Task: estimate the TASK on r2SCAN geometries result for ZnO (P63mc) with Nb on 2.78% of the Zn sites (1.2×10²¹ cm⁻³) (periodic array of neutral dopants, at the undoped r2SCAN lattice, site symmetry m, no spin-orbit coupling) (remark: not checked against measurements; another form is close in energy, and other methods may prefer it).
Answer: mean energy of the second-lowest majority-spin Nb d level in the conduction band (above the valence band edge) 5.25 eV, bottom of the second-lowest majority-spin Nb d level in the conduction band (above the valence band edge) 4.78 eV, top of the second-lowest majority-spin Nb d level in the conduction band (above the valence band edge) 6.13 eV, filling of the second-lowest majority-spin Nb d level in the conduction band 0.0 % and share on Nb of the second-lowest majority-spin Nb d level in the conduction band 50 %

Q: What does r2SCAN give for niobium-doped SnO2 (space group P42/mnm) with 4.17% of the tin substituted (1.1×10²¹ dopant atoms/cm³) (periodic charge-neutral doping, pristine r2SCAN lattice constants, SOC not included) (remark: not checked against measurements; dopant states pin the Fermi level, so the carrier count is an estimate)?
A: The mean energy of the second-lowest majority-spin Nb d level in the conduction band (above the valence band edge) is 4.01 eV, the bottom of the second-lowest majority-spin Nb d level in the conduction band (above the valence band edge) is 3.74 eV, the top of the second-lowest majority-spin Nb d level in the conduction band (above the valence band edge) is 4.24 eV, the filling of the second-lowest majority-spin Nb d level in the conduction band is 0.0 % and the share on Nb of the second-lowest majority-spin Nb d level in the conduction band is 70 %.

Q: What does LAK on r2SCAN geometries give for Zn-site-doped ZnO (P63mc, [Nb]/([Nb]+[Zn]) = 6.25%, N_Nb = 2.6×10²¹ cm⁻³) (periodic charge-neutral doping, pristine r2SCAN lattice constants, SOC not included) (remark: not checked against measurements)?
A: The mean energy of the second-lowest majority-spin Nb d level in the conduction band (above the valence band edge) is 4.80 eV, the bottom of the second-lowest majority-spin Nb d level in the conduction band (above the valence band edge) is 4.32 eV, the top of the second-lowest majority-spin Nb d level in the conduction band (above the valence band edge) is 5.99 eV, the filling of the second-lowest majority-spin Nb d level in the conduction band is 0.0 % and the share on Nb of the second-lowest majority-spin Nb d level in the conduction band is 53 %.

Q: What does HSE06 on r2SCAN geometries give for β-Ga2O3 (C2/m) with Nb on 4.17% of the Ga sites (1.6×10²¹ cm⁻³) (periodic array of neutral dopants, site beside 6 O, at the undoped r2SCAN lattice, site symmetry m, no spin-orbit coupling) (remark: not checked against measurements; dopant states pin the Fermi level, so the carrier count is an estimate)?
A: The mean energy of the second-lowest majority-spin Nb d level in the conduction band (above the valence band edge) is 6.56 eV, the bottom of the second-lowest majority-spin Nb d level in the conduction band (above the valence band edge) is 6.45 eV, the top of the second-lowest majority-spin Nb d level in the conduction band (above the valence band edge) is 6.72 eV, the filling of the second-lowest majority-spin Nb d level in the conduction band is 0.0 % and the share on Nb of the second-lowest majority-spin Nb d level in the conduction band is 62 %.

Task: estimate the r2SCAN result for niobium-doped SnO2 (space group P42/mnm) with 6.25% of the tin substituted (1.7×10²¹ dopant atoms/cm³) (periodic charge-neutral doping, pristine r2SCAN lattice constants, SOC not included) (remark: not checked against measurements; dopant states pin the Fermi level, so the carrier count is an estimate).
Answer: mean energy of the second-lowest majority-spin Nb d level in the conduction band (above the valence band edge) 4.05 eV, bottom of the second-lowest majority-spin Nb d level in the conduction band (above the valence band edge) 3.77 eV, top of the second-lowest majority-spin Nb d level in the conduction band (above the valence band edge) 4.23 eV, filling of the second-lowest majority-spin Nb d level in the conduction band 0.0 % and share on Nb of the second-lowest majority-spin Nb d level in the conduction band 70 %